Ag3In (I4/mmm) by r2SCAN → electronic DOS in a window of about ±0.4 eV centered on the Fermi energy 0.276 states/eV per atom
HfZrW2Si2 (Fmm2) by HSE06 → average volume per atom 16.1 Å³ per atom
Zr₄RhFe (I422, No. 97) by LDA (remark: doubtful: it includes the strain energy of another functional's geometry) → formation energy per atom -0.36 eV per atom
YLuTa₂N₄ (P3̄m1, No. 164), 3 + 3 superlattice by r2SCAN → formation energy per atom -1.71 eV per atom